Simulation summary

When the reaction O-H* + AlMe3 → O-AlMe2* + CH4 (first ligand exchange) on hydroxylated (110) face of rutile SnO2 with 4.7 terminal OH and 4.7 bridging OH per nm² (1.29 nm² supercell) is calculated with r2SCAN+rVV10 (remark: other bonds change too; sensitive to the slab's thickness), the zero-point correction to the activation barrier (from the adsorbed state) is -0.10 eV, the zero-point correction to the transition-state energy (relative to the separated reactants) is 0.01 eV, the zero-point correction to the adsorption energy before reaction is 0.10 eV and the zero-point correction to the reaction energy (from the separated reactants to the separated products) is 0.07 eV.
We ran r2SCAN meta-GGA on a Zn atom (bonded to 4 O; 2.93 Å from the defect) at interstitial H (charge -1; as H on metal; nearest metals Zn at 1.6 Å, Zn at 1.7 Å, Ga at 2.5 Å, Zn at 2.9 Å and Zn at 2.9 Å) in non-crystalline Ga-Zn oxide of metal composition Ga:Zn = 1:2 (remark: not checked against measurements; a learned potential made the glass; usually not the lowest form at this charge; includes a lasting rearrangement of the glass; without the cell's charged background, about 0.2 eV higher per unit of positive charge; with the core hole its sign may differ) and found that its initial-state Zn 1s binding-energy shift (relative to its element's mean in the defect-free film) is -0.34 eV and its initial-state Zn 1s binding-energy shift (relative to the same atom without the defect) is 0.08 eV.
When an In atom (with a share of the trapped electrons; neighbours O at 2.09, 2.15, 2.19 and 2.45 Å; nearest metal Zn at 2.65 Å; 1.82 Å from the defect) at an O vacancy holding one H (charge -1; as H on metal; the missing O was bonded to 2 In, 1 Ga and 1 Zn; nearest metals In at 1.8 Å, Zn at 1.9 Å, Ga at 2.3 Å, In at 2.6 Å and Zn at 3.0 Å) in amorphous form of InGaZnO4 is calculated with r2SCAN meta-GGA (remark: a learned potential made the glass; it may ionize in a larger cell; metals trap two of the electrons, and in HSE06 such forms are almost never as stable as charge +1), the gain of s electrons in the atom's sphere (relative to the same atom without the defect) is 0.16.
When the vacancy-hydrogen pair (V_N–H_i) in β-Si3N4 (N site type: 3 × Si at mean 1.73 Å, spin polarization 0 μB at q = +2 and 1 μB at q = +1) is calculated with DD-r2SCAN (remark: one charge is never the lowest (negative U); such values missed their lab check), the emission width at 0 K (electron capture at charge +2) is 0.44 eV and the emission width at 0 K (hole capture at charge +1) is 0.62 eV.
We ran r2SCAN meta-GGA on the aluminum-boron pair (Al_B–B_N) in h-BN (experimental lattice constants, q = 0) (remark: such values missed their lab check, which had only other elements) and found that its initial-state B 1s binding-energy shift from the perfect crystal (one atom 1.0 Å from the defect's centre) is -1.87 eV, its initial-state B 1s binding-energy shift from the perfect crystal (one atom 1.9 Å from the defect's centre, the lower in value of 2 sorts there) is -1.15 eV, its initial-state B 1s binding-energy shift from the perfect crystal (one atom 1.9 Å from the defect's centre, the higher in value of 2 sorts there) is -1.05 eV, its initial-state B 1s binding-energy shift from the perfect crystal (mean over 2 atoms 2.8 Å from the defect's centre) is -0.46 eV, its initial-state B 1s binding-energy shift from the perfect crystal (one atom 3.1 Å from the defect's centre) is 0.83 eV and its initial-state B 1s binding-energy shift from the perfect crystal (one atom 3.4 Å from the defect's centre) is 0.04 eV.
We ran G0W0@ωB97X-D3(BJ)//ωB97X-D3(BJ) on gaseous Nb(NMe2)5 (name: pentakis(dimethylamido)niobium) (remark: not checked against measurements) and found that its binding energy of occupied level 7 (counted from the highest, with levels of like energy grouped) is 11.4 eV, its binding energy of occupied level 8 (counted from the highest, with levels of like energy grouped) is 12.0 eV, its binding energy of occupied level 9 (counted from the highest, with levels of like energy grouped) is 12.4 eV, its binding energy of occupied level 10 (counted from the highest, with levels of like energy grouped) is 12.9 eV, its binding energy of occupied level 11 (counted from the highest, with levels of like energy grouped) is 13.2 eV and its binding energy of occupied level 12 (counted from the highest, with levels of like energy grouped) is 13.6 eV.
We ran DFT (PBEsol) on C diffusion along the Σ19 (116)[1-10] symmetric tilt grain boundary in bcc Mo (remark: the same calculation in r2SCAN missed its lab check) and found that its activation energy including any defect formation (along [1-10]) is 1.12 eV, its activation energy including any defect formation (along [33-1]) is 3.48 eV, its activation energy in the easiest direction minus the bulk's is -0.21 eV and its activation energy in the easiest direction minus the bulk's, plus the segregation energy is -2.75 eV.
When an ordered monolayer of the phosphonic acid C11H26NO3P (R-PO(OH)2 → RPO3H* + H*, R = 11-aminoundecyl, H* on a surface anion) on clean rutile TiO2 (110) surface (areal density 3.49 nm⁻², 2-molecule supercell) is calculated with rev-vdW-DF2 (remark: this kind of calculation missed its lab check; sensitive to the slab's thickness; such changes were mostly too negative; protons moved, so the layer isn't quite the equation's product), the change in work function on coating (the step in the vacuum level, with no band bending) is -2.30 eV.
We ran r2SCAN meta-GGA on an O atom (bonded to 3 Zr at 2.04 to 2.16 Å; 4.5 Å into the amorphous ZrO2 from the electrode's outer plane) in a stack of pair of Pt(111) electrodes separated by amorphous ZrO2 (remark: one small model of the interface) and found that its Bader charge of O (ground state) is -1.27 e and its gain of electrons on the atom with a core hole (in the bands within about 1 eV of the Fermi level) is 0.00.
We ran HSE06-D3(BJ)//r2SCAN+rVV10 with a CCSD(T) cluster correction on the reaction Si-H* + SiH2(NMe2)2 → Si-SiH2(NMe2)* + HNMe2 (ligand exchange on a hydrogen-ended surface) on Si(100)-(2×1), with one H on each dimer atom (1.18 nm² cell) (remark: not checked against measurements; a higher saddle may lie on the way; includes a rearrangement after desorption) and found that its overall barrier (largest rise from any state to a later one, desorption included) is 1.11 eV.
We ran rev-vdW-DF2//r2SCAN+rVV10 on the removal of one surface atom as AlCl3(g) on hydroxylated α-Al2O3(1-102), with 4.1 terminal OH and 4.1 bridging OH per nm², after adsorbing 6.6 HCl per nm² (1.22 nm² supercell) (remark: not checked against measurements; a rebuilt layer, which a real surface needn't reach; an upper bound; the starting surface has a lower form) and found that its removal energy (at the easiest site found, with any ligands taken from the surface) is 1.79 eV.
We ran HISS on the carbon-vacancy pair (C_O–V_O) in monoclinic Ga2O3 (4-fold Ga-coordinated O site (mean distance 2.01 Å) and 3-fold Ga-coordinated O site (mean distance 1.87 Å), total magnetic moment 1 μB for q = -1 and 0 μB for q = -2, metastable configuration for q = -1) (remark: one charge is never the lowest (negative U); this method missed its lab check) and found that its transition level above valence band (-1/-2) is 3.79 eV and its transition level below conduction band (-1/-2) is 1.60 eV.
When S diffusion along the (11-21)[1-100] symmetric tilt grain boundary in hcp Ru is calculated with DFT (PBEsol) (remark: the same calculation in r2SCAN missed its lab check), the segregation energy from its most stable site in bulk Ru (negative if bound) is -1.41 eV.
When a Zn atom (bonded to 4 O; 3.44 Å from the defect) at interstitial H (charge -1; as a hydroxyl; nearest metals In at 2.4 Å, Zn at 2.5 Å, Zn at 2.5 Å, In at 2.6 Å and Zn at 3.4 Å) in non-crystalline In-Zn oxide of metal composition In:Zn = 1:2 is calculated with LAK on r2SCAN geometries (remark: such values missed their lab check; a learned potential made the glass; it may ionize in a larger cell; metals trap two of the electrons, and in HSE06 such forms are almost never as stable as charge +1), the quadrupole coupling C_Q of ⁶⁷Zn is 14.3 MHz.
We ran r2SCAN + Kubo-Greenwood on PBEsol geometries on palladium atoms randomly occupying copper lattice sites in CuAl2 (I4/mcm) (Cu-site fraction 9%, overall site fraction 2.9/100, no phonons, direction-averaged) (remark: the extrapolation to zero broadening is over 20% unsure; may be somewhat high, as the method gives the perfect crystal a resistivity too) and found that its residual resistivity is 4.1 μΩ cm and its residual resistivity per defect concentration is 1.4 μΩ cm per % of sites.
We ran r2SCAN+rVV10 on the band of the bend of NH bonded to three Al (2 modes per cell) at the reacting site after the step N-H* + Hf(NEtMe)4 → N-Hf(NEtMe)3* + HNEtMe on AlN(10-10), with one NH2 on each top Al and one H on each top N (0.9 nm² cell) (remark: not checked against measurements; noisy force constants; the product may have lower forms) and found that its infrared intensity (per cell, field normal to the surface) is 0.3 km/mol.
When an O atom (neighbours In at 2.11 Å (which has 5 O), In at 2.16 Å (6 O), In at 2.31 Å (6 O), In at 2.36 Å (6 O)) in non-crystalline In-Zn oxide of metal composition In:Zn = 5:1 (quenched sample no. 3, free of defects) is calculated with r2SCAN meta-GGA (remark: not checked against measurements; a learned potential made the glass), the initial-state O 1s binding-energy shift (relative to its element's mean in the defect-free film) is 0.00 eV.
When magnesium hopping between interstitial positions in Ti2AlC (P63/mmc) is calculated with r2SCAN meta-GGA (remark: not checked against measurements), the migration barrier (within the (001) plane) is 0.23 eV, the upper bound on the migration barrier (in all three dimensions) is 7.44 eV and the solution energy at the highest saddle (against bulk Mg) is 2.14 eV.
When TS1 along the solution-phase (water) Si-Si bond-cleavage path of Si(SiH3)(OH)2-SiH3, a Si cluster model, by the OH⁻ ion (4 further explicit waters, etchant at 1 mol/L, associative path; at this point: Si-O forms) is calculated with ωB97M-V/SMD//B3LYP-D4, the Si-Si Wiberg bond order (bond to the leaving group) is 0.92, the intrinsic atomic orbital charge on the central Si is 1.08 e, the intrinsic atomic orbital charge on the leaving Si is 0.31 e and the Si-O Wiberg bond order (forming bond) is 0.20.
When the second intermediate in the aqueous cleavage of the Si-O bond of SiF2-O in the ring SiF2O(SiH2O)3 (a cluster model of SiO2) by H3PO4 (3 further explicit waters, etchant at 1 mol/L, associative path; at this point: adduct) is calculated with ωB97M-V/SMD//B3LYP-D4, the Si-O Wiberg bond order (bond to the leaving group) is 0.40, the intrinsic atomic orbital charge on the central Si is 1.99 e and the intrinsic atomic orbital charge on the leaving O is -0.85 e.
When 2H-stacked MoS2 (P63/mmc) in which bromine substitutes for 1.56% of the sulfur atoms (impurity density 5.8×10²⁰ cm⁻³) (layered bulk, q = 0 dopants in a periodic supercell, cell fixed at the host r2SCAN+rVV10 lattice, dopant site m, spin-orbit coupling not included) is calculated with TASK on r2SCAN+rVV10 geometries (remark: not checked against measurements; another form is close in energy, and other methods may prefer it), the share of the conduction band edge on Br is 1.3 % and the spin splitting of the conduction band edge (minority minus majority) is -0.023 eV.
We ran TASK on r2SCAN geometries on the F-43m AlP host with carbon incorporated at 1.56% of the aluminum lattice positions (3.8×10²⁰ cm⁻³) (non-SOC calculation, ordered array of neutral impurities, host at its undoped r2SCAN lattice constants) (remark: not checked against measurements) and found that its shift of the valence band edge on doping (aligned at the host's cores) is 0.023 eV, its spectral weight kept by the valence band edge is 98 %, its share of the valence band edge on C is 0.2 %, its spin splitting of the valence band edge (minority minus majority) is 0.008 eV, its shift of the conduction band edge on doping (aligned at the host's cores) is -0.004 eV and its spectral weight kept by the conduction band edge is 95 %.
We ran DD-PBE0 on HSE06 geometries on the cadmium-scandium pair (Cd_Ga–Sc_Ga) in GaN (charge 0, spin 1/2, about Cs symmetry, nucleus: Sc with 4 N at 2.04 to 2.07 Å, part of the defect, 5.2 Å from the atom with the most spin) (remark: not checked against measurements) and found that its quadrupole coupling eQVzz/h of ⁴⁵Sc is -8.56 MHz.
When the metal atom (of those within 4 Å) whose 1s level changes most at an O vacancy (charge +2) in amorphous In-Ga-Zn oxide (In:Ga:Zn = 1:1:2) is calculated with HSE06 ΔSCF on r2SCAN geometries (remark: not checked against measurements; a learned potential made the glass; without the cell's charged background, about 0.2 eV higher per unit of positive charge; some sites aren't minima in HSE06; most sites include a lasting rearrangement of the glass), the core-level Ga 2p binding-energy shift (relative to its element's mean in the defect-free film, mean over 6 sites where that is Ga) is 0.59 eV, the core-level Ga 2p binding-energy shift (relative to its element's mean in the defect-free film, lowest of 6 sites where that is Ga) is 0.29 eV and the core-level Ga 2p binding-energy shift (relative to its element's mean in the defect-free film, highest of 6 sites where that is Ga) is 1.15 eV.